Within r²SCAN, TlCu3Ti2S5 [No. 187] is found to have a formation energy of -0.8 eV per atom. ZnSc2CrO6 [P21/c] was studied in r2SCAN+U, where its formation energy equals -2.9 eV per atom. InGaO [P21/c] was studied in r²SCAN, where its formation energy equals -1.2 eV per atom. Mn3C6N8S3 [No. 174] was studied in r2SCAN+rVV10, where its formation energy equals 0.0 eV per atom. Mg12Bi7Sb [No. 148] was studied in r²SCAN, where its formation energy equals -0.3 eV per atom. Ta3Sb4 [No. 12] was studied in r2SCAN+rVV10, where its formation energy equals -0.1 eV per atom. Pt2WO5 [No. 6] was studied in r²SCAN, where its formation energy equals -1.3 eV per atom. Suzuki phase Li6MgF8 was studied in r²SCAN, where its formation energy equals -3.3 eV per atom.